Simulation summary

r²SCAN predicts that Ag2Y3 (P4/mbm) (without spin polarization) has a volume of 26.1 Å³ per atom.

r²SCAN gives HfWO4 (C2/m) a volume of 11.5 Å³ per atom.